Computed values

trigonal ZrNbHgC (space group P-3m1, no. 164); r2SCAN meta-GGA; number of 4d electrons per zirconium atom in filled states: 3.0; mean energy of the filled zirconium 4d states measured from the Fermi level: -2.37 eV; number of 4d electrons per niobium atom in filled states: 4.2; mean energy of the filled niobium 4d states measured from the Fermi level: -2.82 eV; number of 5d electrons per mercury atom in filled states: 9.9; mean energy of the filled mercury 5d states measured from the Fermi level: -7.36 eV
orthorhombic S3SrTe (space group No. 62); r2SCAN+rVV10; number of 5s electrons per tellurium atom in filled states: 1.8; centre of gravity of the occupied Te 5s states with respect to the top of the valence band: -11.72 eV; number of 5p electrons per tellurium atom in filled states: 3.2; number of 3p electrons per sulfur atom in filled states: 4.8; centre of gravity of the occupied S 3p states with respect to the top of the valence band: -2.19 eV
orthorhombic Cs<sub>2</sub>Zn<sub>3</sub>O<sub>4</sub> (space group Ibam, no. 72); r2SCAN meta-GGA; number of 5p electrons per cesium atom in filled states: 5.9; centre of gravity of the occupied Cs 5p states with respect to the top of the valence band: -7.91 eV; number of 3d electrons per zinc atom in filled states: 9.9; centre of gravity of the occupied Zn 3d states with respect to the top of the valence band: -4.73 eV; number of 2p electrons per oxygen atom in filled states: 5.4; centre of gravity of the occupied O 2p states with respect to the top of the valence band: -1.96 eV
trigonal RbLiTeI<sub>6</sub> (space group P312, no. 149); r2SCAN+rVV10; number of 4p electrons per rubidium atom in filled states: 6.0; centre of gravity of the occupied Rb 4p states with respect to the top of the valence band: -9.79 eV; number of 5s electrons per tellurium atom in filled states: 2.0; centre of gravity of the occupied Te 5s states with respect to the top of the valence band: -11.18 eV; number of 5p electrons per tellurium atom in filled states: 3.2; number of 5p electrons per iodine atom in filled states: 5.4
orthorhombic ScMnGe (space group Pnma, no. 62); r2SCAN meta-GGA; number of 3d electrons per scandium atom in filled states: 1.9; mean energy of the filled scandium 3d states measured from the Fermi level: -1.92 eV; number of 3d electrons per manganese atom in filled states: 5.6; mean energy of the filled manganese 3d states measured from the Fermi level: -3.03 eV; number of 4s electrons per germanium atom in filled states: 1.4; mean energy of the filled germanium 4s states measured from the Fermi level: -9.21 eV
monoclinic La<sub>2</sub>CdCl<sub>8</sub> (space group C2/m, no. 12); r2SCAN+rVV10; number of 5d electrons per lanthanum atom in filled states: 1.6; number of 4f electrons per lanthanum atom in filled states: 0.2; centre of gravity of the occupied La 4f states with respect to the top of the valence band: -1.30 eV; number of 4d electrons per cadmium atom in filled states: 10; centre of gravity of the occupied Cd 4d states with respect to the top of the valence band: -6.57 eV; number of 3p electrons per chlorine atom in filled states: 5.5
tetragonal La<sub>2</sub>ZrPt<sub>4</sub>Ge<sub>3</sub> (space group P-4m2, no. 115); r2SCAN meta-GGA; number of 5d electrons per lanthanum atom in filled states: 2.1; mean energy of the filled lanthanum 5d states measured from the Fermi level: -2.59 eV; number of 4f electrons per lanthanum atom in filled states: 0.2; mean energy of the filled lanthanum 4f states measured from the Fermi level: -2.13 eV; number of 4d electrons per zirconium atom in filled states: 3.0; mean energy of the filled zirconium 4d states measured from the Fermi level: -2.67 eV
monoclinic C<sub>14</sub>H<sub>16</sub>B<sub>2</sub>FeO<sub>4</sub> (space group C2/m, no. 12); r2SCAN+rVV10; number of 3d electrons per iron atom in filled states: 6.7; centre of gravity of the occupied Fe 3d states with respect to the top of the valence band: -0.58 eV; number of 1s electrons per hydrogen atom in filled states: 0.7; centre of gravity of the occupied H 1s states with respect to the top of the valence band: -6.62 eV; number of 2p electrons per boron atom in filled states: 1.3; centre of gravity of the occupied B 2p states with respect to the top of the valence band: -5.78 eV
KSm(SO4)2·H2O (space group P21/c); r2SCAN meta-GGA; number of 3p electrons per potassium atom in filled states: 6.0; centre of gravity of the occupied K 3p states with respect to the top of the valence band: -10.68 eV; number of 5d electrons per samarium atom in filled states: 1.1; centre of gravity of the occupied Sm 5d states with respect to the top of the valence band: -3.80 eV; number of 1s electrons per hydrogen atom in filled states: 0.4; centre of gravity of the occupied H 1s states with respect to the top of the valence band: -6.82 eV
orthorhombic YbNiB<sub>4</sub> (space group Pbam, no. 55); r2SCAN meta-GGA; number of 2p electrons per boron atom in filled states: 2.5; mean energy of the filled boron 2p states measured from the Fermi level: -4.59 eV
monoclinic Tl<sub>2</sub>Mg<sub>3</sub>Br<sub>8</sub> (space group C2/m, no. 12); r2SCAN+rVV10; number of 6s electrons per thallium atom in filled states: 2.0; centre of gravity of the occupied Tl 6s states with respect to the top of the valence band: -3.39 eV; number of 6p electrons per thallium atom in filled states: 0.8; number of 4p electrons per bromine atom in filled states: 5.6; centre of gravity of the occupied Br 4p states with respect to the top of the valence band: -1.86 eV
cubic Nb<sub>4</sub>Ru<sub>7</sub>Ge<sub>6</sub> (space group Im-3m, no. 229); r2SCAN meta-GGA; number of 4d electrons per niobium atom in filled states: 4.1; mean energy of the filled niobium 4d states measured from the Fermi level: -3.00 eV; number of 4d electrons per ruthenium atom in filled states: 7.4; mean energy of the filled ruthenium 4d states measured from the Fermi level: -2.88 eV; number of 4s electrons per germanium atom in filled states: 1.3; mean energy of the filled germanium 4s states measured from the Fermi level: -9.76 eV
monoclinic FeMgO6Si2 (space group No. 15); r2SCAN+U; number of 3d electrons per iron atom in filled states: 6.2; centre of gravity of the occupied Fe 3d states with respect to the top of the valence band: -3.34 eV; number of 3p electrons per silicon atom in filled states: 0.9; centre of gravity of the occupied Si 3p states with respect to the top of the valence band: -6.71 eV; number of 2p electrons per oxygen atom in filled states: 5.2; centre of gravity of the occupied O 2p states with respect to the top of the valence band: -4.97 eV
orthorhombic TiPt<sub>2</sub>Zn<sub>2</sub>Ga (space group Pmc2<sub>1</sub>, no. 26); r2SCAN meta-GGA; number of 3d electrons per titanium atom in filled states: 2.9; mean energy of the filled titanium 3d states measured from the Fermi level: -2.24 eV; number of 5d electrons per platinum atom in filled states: 9.1; mean energy of the filled platinum 5d states measured from the Fermi level: -4.03 eV; number of 3d electrons per zinc atom in filled states: 10; mean energy of the filled zinc 3d states measured from the Fermi level: -7.52 eV
rhombohedral MgCrF<sub>6</sub> (space group R-3, no. 148); r2SCAN+U; number of 3d electrons per chromium atom in filled states: 3.6; centre of gravity of the occupied Cr 3d states with respect to the top of the valence band: -3.32 eV; number of 2p electrons per fluorine atom in filled states: 5.6; centre of gravity of the occupied F 2p states with respect to the top of the valence band: -3.04 eV
trigonal LaAg(SeO<sub>4</sub>)<sub>2</sub> (space group P-3m1, no. 164); r2SCAN meta-GGA; number of 4d electrons per silver atom in filled states: 9.9; centre of gravity of the occupied Ag 4d states with respect to the top of the valence band: -0.84 eV; number of 5d electrons per lanthanum atom in filled states: 1.1; centre of gravity of the occupied La 5d states with respect to the top of the valence band: -4.10 eV; number of 4f electrons per lanthanum atom in filled states: 0.2; centre of gravity of the occupied La 4f states with respect to the top of the valence band: -2.92 eV